Computed values

When WNiP [No. 189] is calculated with r2SCAN meta-GGA, the shear modulus μ is 92 GPa and the Young's modulus is 248 GPa.
When Sr2YCu2NbO8 [No. 123] is calculated with r2SCAN meta-GGA, the largest atomic magnetic moment is 0.51 μ_B, the Js is 0.00 T and the energy gain of the FM state over the most stable alternative spin configuration is -66 meV per magnetic atom.